Within DD-r²SCAN, the B–B complex (B_C–B_Si) in 4H-silicon carbide (ground-state structure at each charge state q) (remark: the pair may not be bound; not checked against measurements) is found to have a lowest diagonal component of the elastic dipole tensor in its principal axes, for charge state -2 and a Fermi level at the valence band edge (positive if it swells the crystal) of -3.8 eV, an intermediate principal double-force moment of the defect (elastic dipole, positive = expansive), charge -2, Fermi level at the top of the valence band of -3.3 eV and a P_1 in the -2 charge state for E_F = E_v (elastic dipole principal values ordered P_1 ≥ P_2 ≥ P_3, positive for dilatation of the crystal) of 4.8 eV.
A W interstitial (Wᵢ) in baddeleyite-type hafnium oxide (at the global minimum of its migration energy profile) was studied in DFT (PBEsol) (remark: a rival form or path lies close; not checked against measurements), where its lowest diagonal component of the elastic dipole tensor in its principal axes, for charge state +2 and a Fermi level at the valence band edge (positive if it swells the crystal) equals 7.5 eV, its intermediate principal double-force moment of the defect (elastic dipole, positive = expansive), charge +2, Fermi level at the top of the valence band equals 18.5 eV and its P_1 in the +2 charge state for E_F = E_v (elastic dipole principal values ordered P_1 ≥ P_2 ≥ P_3, positive for dilatation of the crystal) equals 22.2 eV.